DFT results

r²SCAN with a full core hole gives the O atom (of those within 4 Å) whose 1s level changes most at an O vacancy (charge +2) in InGaZnO4 in the amorphous phase (remark: such values missed their lab check; a learned potential made the glass; some sites include a lasting rearrangement of the glass) a change in onset energy of an atom's O K-edge absorption on introducing the defect, highest of 71 sites of 1.02 eV, a 1σ width of the distribution of O K-edge absorption onset shifts over 71 sites of 0.37 eV, a site-averaged O K-edge onset shift ΔE_onset for O bonded to 2 In and 1 Ga (5 sites, relative to the same atom in the defect-free cell) of -0.47 eV and a mean O K-edge threshold shift with respect to the defect-free structure at the same site, 3 sites bonded to 3 In of -0.09 eV.